Calculated properties

compound, symmetry, system, theory, remark, result
α-cristobalite SiO2(101) slab with single (Q3) silanols at a coverage of 4.9 nm⁻², -, "surface O atom (bonded to H and Si, and to Ga of the adsorbate; donating an H bond to O; 0.1 Å below the adsorbate-free surface's top heavy atom) beside the adsorbed product of the step O-GaMe2* + NH3 → O-GaMe(NH2)* + CH4 (earlier: GaMe3 binds at O-H and loses Me as CH4), surface coverage 0.61 nm⁻²", PBEsol ΔSCF on r2SCAN+rVV10 geometries, "its lab check passed, but had no case like this; the product may have lower forms", "O 1s binding energy (referenced to the vacuum level of the adsorbate-free surface, calibrated to one measured line) 539.31 eV; XPS chemical shift of O 1s from the substrate component 1.37 eV"
HfO2, Pca21, interstitial Al, G0W0@r2SCAN + r2SCAN relaxation energies, a lower state may be missing; a charge may not be stable; the host's gap may be too narrow; the carriers probably lie mostly on the host's atoms; not converged with the cell's size; not checked against measurements, ε(2-/3-) − Ev 5.66 eV
amorphous GeSe, -, "reaction Ge-Se + CH3OH → Ge-OCH3 + H-Se of one molecule with one Ge-Se bond, at one 2.41 Å bond picked for a low transition state and for a low product, with the attacked Ge bonded to 1 Se and 3 Ge, and the leaving Se to 2 Ge at an angle of 113° to the bond", PBE0-D3(BJ) on r2SCAN+rVV10 geometries, a learned potential made the glass; the attacked bond doesn't fully break, "calculated Eg(Γ) at the transition state 1.93 eV; calculated band gap Eg of the simulation cell (Γ point, product) 2.00 eV"
amorphous indium-gallium oxide (1:2 In:Ga), -, "Ga atom (bonded to 4 O; 2.99 Å from the defect) at an O vacancy holding two H (charge +2; as one H on metal and a hydroxyl; the missing O was bonded to 2 In and 1 Ga; nearest metals Ga at 1.9 Å, In at 2.7 Å, Ga at 3.0 Å, Ga at 3.2 Å and In at 3.4 Å)", r2SCAN meta-GGA, "not checked against measurements; a learned potential made the glass; without the cell's charged background, about 0.2 eV higher per unit of positive charge; with the core hole its sign may differ", initial-state Ga 1s core-level shift (CLS) from the mean Ga binding energy in the defect-free film -0.04 eV; change in the atom's initial-state Ga 1s binding energy on introducing the defect 0.10 eV
"thermal ALD of molybdenum on Mo(111) with MoO2Br2 as the precursor, followed by O2 and then H2", -, "doses: 10 Pa for 2 s then 100 Pa for 10 s then 100 Pa for 10 s, with 5 s purges", a mean-field microkinetic model on RPBE//rev-vdW-DF2 (worse than guessing on published processes), "this model missed its lab check; a real surface may go on oxidising; saturation is unsure, as dense layers rebuild the surface; no growth of Mo, with solid Mo4O11 favoured; that may be false, as this functional puts deposition too far uphill; not yet steady", net Mo deposition per ALD cycle at 300 °C 0.021 atoms/nm²
C, No. 227, "complex of a Sn substitutional and a N substitutional, most favourable atomic arrangement for each defect charge", HSE06 hybrid DFT, -, "shift of the defect formation energy on -1.5% hydrostatic volume change, q = -1, Fermi level pinned at the valence band maximum 811 meV; shift of the defect formation energy on +1.5% hydrostatic volume change, q = -1, Fermi level pinned at the valence band maximum -794 meV; formation energy relative to the unstrained crystal at -2% biaxial strain in the (001) plane, most stable orientation, defect charge -1, Fermi energy at the valence band edge 1131 meV; formation energy relative to the unstrained crystal at +2% biaxial strain in the (001) plane, most stable orientation, defect charge -1, Fermi energy at the valence band edge -2412 meV; formation enthalpy change of the defect in charge state -1 with uniaxial loading along [110] to -1% strain, preferred orientation, Fermi energy at the valence-band edge 178 meV; formation enthalpy change of the defect in charge state -1 with uniaxial loading along [110] to +1% strain, preferred orientation, Fermi energy at the valence-band edge -714 meV"
"rearranged fluorinated (0001) surface of hexagonal La2O3, with F, after O → 2 F exchange at 3.3 O per nm²", -, "reaction O(surface) + 2 HF(g) → 2 F(surface) + H2O(g), 1.20 nm² supercell", rev-vdW-DF2//r2SCAN+rVV10, "not checked against measurements; a rebuilt layer, which a real surface needn't reach; the slab may be too thin", "cumulative average reaction energy up to this coverage, starting from zero -2.12 eV; ΔEr averaged over the coverage interval starting at 2.5 nm⁻² and ending at this coverage -2.35 eV"
HF-mediated Ge–Si bond scission in the SiGe model cluster GeH2(SiH3)-SiH3 in water, -, "no added explicit water, 1 mol L⁻¹ etchant, direct reaction path bypassing any adduct", PBE0-D3(BJ)/SMD//B3LYP-D4, this method missed its lab check; ωB97M-V's barriers for Ge and SiGe are far above those from measured etch rates, Δ‡G at 25 °C (greatest increase from the reactants or any preceding local minimum) 197.4 kJ/mol; lg(k/s⁻¹) per bond from Eyring theory at 25 °C and c(etchant) = 1 mol/L -21.8
intermetallic TiAl, No. 123, "free-standing 1.27 nm thick (110) film, slab of 9 atomic layers with two Al-terminated surfaces, Miller indices based on the 4-atom cell", PBEsol on rescaled r2SCAN geometries, this method missed its lab check on elements' work functions, Φ 4.17 eV
diffusion of the interstitial N along the coincidence interface of Si-terminated NiSi2(111) with Ta-terminated WC-type TaN(0001), -, "near-coincidence 7:12 cell, rotated through 10.9°, TaN layer under -1% and -1% in-plane strain", DFT (PBEsol), the same calculation in r2SCAN missed its lab check; an idealized interface, "migration energy along [-101] 1.68 eV; migration energy along [1-21] 1.68 eV; lowest-direction migration energy relative to bulk 1.33 eV; migration barrier in the easiest direction minus the bulk's, plus the segregation energy -0.99 eV"
HfO2 on Ge(001), -, "O atom (bonded to 1 P at 1.69 Å, 1 Ge at 1.93 Å and 1 Hf at 2.30 Å; bonded to the added P; 0.1 Å into the amorphous HfO2 from the interface) at a Ge dangling bond (backed by two Ge and one O) with P in place of the Ge (charge 0; 0.3 Å into the Ge from the interface) in a stack", PBEsol ΔSCF on HSE06 geometries, atoms' shifts narrowly missed their lab check; one small model of the interface; includes a wider rearrangement of the stack, "O 1s XPS peak shift toward higher binding energy from the average position inside the amorphous HfO2 before the defect is introduced 2.19 eV; initial-state component of the O 1s binding-energy shift, referenced to the average peak position inside the pristine a-HfO2 2.71 eV; final-state shift ΔEFS(O 1s) vs. the mean line inside a-HfO2 without the defect -0.52 eV"
a-ZrO2-coated a-Al2O3, -, Zr atom (bonded to 5 O at 2.09 to 2.22 Å and 1 Al at 3.03 Å; 2.0 Å from the defect's centre; 0.9 Å into the amorphous ZrO2 from the interface) at an O vacancy (charge -1; spin moment 1 μB; 0.1 Å into the amorphous Al2O3 from the interface) in a stack, PBEsol ΔSCF on HSE06 geometries, atoms' shifts narrowly missed their lab check; one small model of the interface; the mean of any spin-split line, Zr 3d XPS peak shift toward higher binding energy from the average position inside the amorphous ZrO2 before the defect is introduced -1.43 eV